Computed values

Crystal  Space group  System  Functional  Remark  Result
L10 AuCu  P4/mmm  (101) surface, 11.1 Å film  WC  -  density of states within about 0.2 eV of the Fermi level 0.318 states/eV per atom
SnPd5Se2  I4/mmm  freestanding sheet, number of layers: 1  BEEF-vdW  doubtful  density of states within about 0.2 eV of the Fermi level 0.542 states/eV per atom
AgMo3  Cmmm  -  TASK  -  density of states within about 0.2 eV of the Fermi level 0.598 states/eV per atom; mean Fermi velocity 6.397 10⁵ m/s
Sn3In  I4/mmm  (100) surface plane, film thickness 4.7 Å  GGA-PBEsol  doubtful  density of states within about 0.2 eV of the Fermi level 0.449 states/eV per atom
RuV2Ti  F-43m  (110) surface plane, film thickness 4.2 Å  GGA-PBEsol  -  density of states within about 0.2 eV of the Fermi level 1.285 states/eV per atom
Mo5NbTi  Fmm2  -  r2SCAN+SOC  -  density of states within about 0.2 eV of the Fermi level 0.798 states/eV per atom
Ga3AgBa  I4mm  (100) surface plane, film thickness 6.7 Å  r²SCAN  doubtful  density of states within about 0.2 eV of the Fermi level 0.659 states/eV per atom
AlCr  Imma  (110) surface plane, film thickness 6.1 Å  GGA-PBEsol  doubtful  density of states within about 0.2 eV of the Fermi level 0.651 states/eV per atom; spin polarisation near the Fermi level 1.63 %; largest spin moment on one atom 2.091 μB